amorphous SiO2 with 2.1 OSiMe3 and 2.1 OH per nm², C atom (in CO; bonded to O, and to C and Si of the surface) of reacted CO (turned into C2H3O (with CH3 from the slab, on Si)), coverage 0.69 per nm²
functional: HSE06 ΔSCF on r2SCAN+rVV10 geometries
remark: not checked against measurements; one small patch, and a learned potential made the glass; the surface is metastable, as it has a lower form; other products may be lower; less sure, as electrons probably drifted into a level that the hole pulls down
C 1s core-level shift (CLS) from the line of C bound to O in gas-phase CO: -4.75 eV

intermediate state in Si-O bond cleavage by NH2O⁻(aq) in SiO2 represented by the cluster Si(OSiH3)3-OH, 3 further explicit waters, etchant at 1 mol/L, associative path; at this point: adduct
functional: B3LYP-D4/C-PCM
distance between the central Si and the leaving O: 1.684 angstrom

amorphous In-Ga oxide (In:Ga = 1:5), O atom (bonded to 1 In and 2 Ga at 1.80 to 2.16 Å), defect-free, quenched sample 5
functional: DFT (r2SCAN)
remark: such values missed their lab check; a learned potential made the glass
¹⁷O QCC (C_Q): 5.00 MHz
EFG asymmetry parameter η: 0.35

a-HfO2/1L-WS2 heterostructure, O atom (bonded to 4 Hf at 2.07 to 2.34 Å; 2.4 Å from the defect's centre; 6.1 Å into the amorphous HfO2 from the other interface) at an O vacancy (charge 0; 6.2 Å into the amorphous HfO2 from the interface) in a stack
functional: PBEsol ΔSCF on HSE06+D3(BJ) geometries
remark: atoms' shifts narrowly missed their lab check; one small model of the interface
E_B − ⟨E_B⟩ for O 1s (average taken inside the amorphous HfO2 without the defect): 0.29 eV
initial-state component of the O 1s binding-energy shift, referenced to the average peak position inside the pristine a-HfO2: 0.39 eV
screening contribution to the O 1s binding-energy shift with respect to the average inside the a-HfO2 without the defect: -0.10 eV

gas-phase dissociative electron attachment e⁻ + Cr(CO)4(SMe2) → Cr(CO)3(SMe2)⁻ + CO
functional: ωB97M-V//ωB97X-D3(BJ)
remark: not checked against measurements; the double hybrid and the other functionals disagree
thermochemical threshold at 0 K: 0.74 eV

the aqueous cleavage of the Ti-O bond of Ti(OSiH3)2(OH)-OSiH3 (a cluster model of a silicate of Ti) by water, 3 further explicit waters, in pure water, hydrolysis
functional: ωB97M-V/C-PCM//B3LYP-D4
remark: this method missed its lab check; the metal has fewer neighbors than in many solids, so may react far more easily than its film; the metal may hold too few waters; ωB97M-V's barriers on metals are below measured ones; forms with a further bridge, which can be much lower, were left out
Δ‡G at 25 °C (greatest increase from the reactants or any preceding local minimum): 48.8 kJ mol⁻¹
lg(k/s⁻¹) per bond from Eyring theory in pure H2O at 25 °C: 4.2

zinc-blende indium monophosphide, P vacancy, q = +1
functional: r2SCAN + T-matrix
remark: not checked against measurements; the defect's scattering is probably a little low; a charged defect's resonance can depend on the cell's size; a lower structure may have been missed; this charge state may not be the stable one
ν_res, lowest resonant scattering frequency of phonons, sharp or broad, from phase shifts: 1.0 THz

tungsten(IV) sulfide, struck S lattice atom, 2H, bonded to 3 W, 150 atoms at 0 K, r2SCAN+rVV10 lattice, kick [-1 0.24 0.76 0.03], 38° off bond, 0.9 Å impact parameter with the S atom 3.0 Å ahead
functional: r2SCAN molecular dynamics
peak kinetic energy of any non-PKA atom (6.91 eV recoil): 0.8 eV
peak kinetic energy of any non-PKA atom (9.95 eV recoil): 1.3 eV
peak kinetic energy of any non-PKA atom (11.9 eV recoil): 1.6 eV
peak kinetic energy of any non-PKA atom (14.3 eV recoil): 1.3 eV
peak kinetic energy of any non-PKA atom (17.2 eV recoil): 1.8 eV
peak kinetic energy of any non-PKA atom (18.8 eV recoil): 2.2 eV

H_i defect in amorphous Ga-Zn oxide, cation ratio Ga:Zn = 1:5, 150-atom model no. 7
functional: r2SCAN + transition-state theory
remark: a learned potential made the glass; the activation energy is too high, to judge by measurements
log10 of the defect diffusion coefficient in cm²/s at 200 °C, with the Fermi level at the CBM and trapping at charge -1: -13.9
log10 of the defect diffusion coefficient in cm²/s at 300 °C, with the Fermi level at the CBM and trapping at charge -1: -11.7
log10 of the defect diffusion coefficient in cm²/s at 400 °C, with the Fermi level at the CBM and trapping at charge -1: -10.1

a-Ga-Zn-O (cation ratio Ga:Zn = 1:1), Ga atom (bonded to 4 O at 1.82 to 1.90 Å), pristine, quenched model 5
functional: HSE06 on r2SCAN geometries
remark: such values missed their lab check; a learned potential made the glass
⁷¹Ga quadrupole coupling constant (C_Q): 11.2 MHz

3C-gallium monophosphide, indium interstitial defect, in the energetically most favorable arrangement on its migration route
functional: DFT (r2SCAN)
remark: a rival form or path lies close; not checked against measurements
ΔV_rel (q = +1, E_F = E_V): 31.1 Å^3
relaxation volume for q = +1, E_F at the CBM: 28.0 Å^3

amorphous indium gallium zinc oxide with an atomic ratio of In:Ga:Zn = 2:1:2, In atom (bonded to 5 O at 2.04 to 2.22 Å), pristine, quenched model 5
functional: HSE06 on r2SCAN geometries
remark: such values missed their lab check, which had only other elements; a learned potential made the glass
QCC C_Q for In-115: 116 MHz